First-principles data

| Crystal | Space group | Functional | Remark | ω_max(Γ) [cm-1] |
|---|---|---|---|---|
| NiGa₂Te₄ | P1, No. 1 | r2SCAN+rVV10 | without LO-TO splitting | 221 |
| LiNdP₄N₈ | Pnma, No. 62 | r²SCAN | without LO-TO splitting | 1225 |